Calculated properties

At the r²SCAN level, Co3 Y1 Zn2 (P6/mmm, No. 191) shows a reflectance at a wavelength of 450 nm of 52 %, a reflectance at a wavelength of 550 nm of 56 %, a reflectance at a wavelength of 633 nm of 57 % and a reflectance at a wavelength of 650 nm of 57 %.

At the r²SCAN level, LiZr3Ir4 (I4/mmm) shows a reflectance at a wavelength of 450 nm of 49 %, a reflectance at a wavelength of 550 nm of 50 %, a reflectance at a wavelength of 633 nm of 56 % and a reflectance at a wavelength of 650 nm of 57 %.